First-principles data

Crystal & Space group & System & Theory & Remark & Result \\
\hline
In3AlAs2Sb2 & Cm & - & r2SCAN & - & lattice parameter along the a axis 28.83 Å; unit-cell edge length b 4.412 Å; c-axis length 7.636 Å \\
Cs2YbBr4 & I4/mmm & - & mTASK & - & average electron effective mass 0.59 mₑ \\
Sc4SbTeSe2 & P2/m & - & PET-MAD-S 1.6 (machine-learned potential) & - & volume per atom 22.8 Å³/atom \\
Rb2KAt3 & P-3m1 & - & PET-MAD-S 1.6 (machine-learned potential) & - & volume per atom 54.8 Å³/atom \\
Sn3Br2I4 & P-3m1 & substitutional Sb impurity at the Sn site (Sb_Sn) (next to 3 Br and 3 I), 1 in every 12 substituted & LDA & doubtful: the moment doesn't fit the electron count, so bands are partly filled on this k-mesh & calculated width of the largest electronic gap close to EF 1.140 eV; calculated HOMO-LUMO energy gap ΔEHL 0.000 eV \\
Sr2MnO3F & P4/nmm & (100) surface, 3.8 Å film & r2SCAN & not the ground state & VBM depth below vacuum 3.84 eV \\
Zr2TiGa2(101) slab & P4/mbm & 5.0-Å-thick slab & HSE06 & - & calculated energy gap 0.00 eV \\
CaMgScIn & F-43m & substitutional Hf impurity at the Sc site (Hf_Sc), 1 in every 8 substituted & PBEsol & - & ΔE_sub 1.09 eV \\
MnBiS2Cl & Pnma & (010) surface, 7.7 Å film & HSE06 & not the ground state & maximum spin magnetic moment on a single atom 4.525 μB \\
PuIn & P4/mmm & - & HSE06 & - & density of states within about 0.2 eV of the Fermi energy 0.602 states/eV per atom; DOS spin polarization near EF 49.29 %; maximum spin magnetic moment on a single atom 5.252 μB \\
CdCuSi2P4 & I-4 & - & WC & doubtful: it includes the strain energy of another functional's geometry & ΔH_mix relative to CuSiP2 (I-42d) and CdSiP2 (I-42d) 32.22 meV/atom \\
BaHBrCl & Pm & - & PBEsol & - & transverse elastic wave velocity in the polycrystal 1.568 km s⁻¹; θD^el 177.7 K \\
Y3AuZn2AlGa2 & Amm2 & - & PBEsol & - & ΔHf -0.63 eV/atom \\
Ba3FeTa2O9 & P-3m1 & neutral antisite Fe on the Ta sublattice (Fe_Ta), cell size N_atoms = 30 & r²SCAN+rVV10 & - & density of states within about 0.4 eV of the Fermi energy 0.032 states/eV per atom; DOS spin polarization near EF -0.27 %; total spin magnetic moment of the cell 15 μB; maximum spin magnetic moment on a single atom 4.059 μB \\
Hf3ZrS8 & - & Se substituting for S (next to 2 Hf and 1 Zr) in a sheet, 1 in 24 & r2SCAN & - & VBM depth below vacuum 6.70 eV \\
Ca2ScO3 & - & (001) film, about 10 Å thick ({110} on the underlying cubic axes) & HSE12s & - & E_vac − EF 3.40 eV \\
Sc6PTe3Se2 & C2/m & substitutional Mo impurity at the Sc site (Mo_Sc) (site 2 of 2), 1 in every 18 substituted & r2SCAN & - & density of states within about 0.4 eV of the Fermi energy 0.480 states/eV per atom \\
PdZn3(111) slab & Pm-3m & 4.4-Å-thick slab & LDA & doubtful & density of states within about 0.2 eV of the Fermi energy 0.434 states/eV per atom \\
Sr2Zn2HgAl & P-6m2 & - & PET-MAD-S 1.6 (machine-learned potential) & - & Hill-averaged shear modulus GH 17.01 GPa; modulus of elasticity (Hill average) 43.91 GPa; c11 74.45 GPa; c12 31.49 GPa; c13 28.54 GPa; c33 30.61 GPa \\
KH3O2 & P21/c & neutral H vacancy (site 1 of 3), 24-atom cell, from the pure elements & r2SCAN & - & defect formation energy 2.94 eV \\
Cd4SnS5(110) slab & I4/mmm & 10.9-Å-thick slab & r2SCAN & - & conduction band minimum below the vacuum level 4.26 eV \\
Ge5Si2 & Imm2 & neutral Ge monovacancy (V_Ge) (site 6 of 6), Ge-rich limit, 28-atom supercell & PBEsol & - & defect formation energy 2.41 eV \\
ordered Sn0.0625Si0.4375Ge0.5 & Amm2 & neutral antisite Sn on the Si sublattice (Sn_Si) (site 2 of 4), 32-site supercell, all Δμ = 0 relative to the elemental phases & LDA & doubtful: it includes the strain energy of another functional's geometry & defect formation energy 0.13 eV \\
Y2ScN3(010) slab & Immm & 7.1-Å-thick slab & r2SCAN & - & VBM depth below vacuum 3.33 eV \\